First-principles data

formula  symmetry  system  theory  result
hexagonal Ga3Ni2RhZr3(10-10)  P-62m  film 6.0 angstroms in thickness  PBEsol  DOS near E_F (about ±0.2 eV) 1.330 states/eV per atom
tetragonal tribarium silicate  I4/mcm  Ca substituting for Ba (CaBa) (10-fold site), 1 in every 12 substituted  DD-r²SCANH  calculated width of the largest electronic gap close to E_F 6.548 eV; calculated highest occupied to lowest unoccupied eigenvalue gap 6.548 eV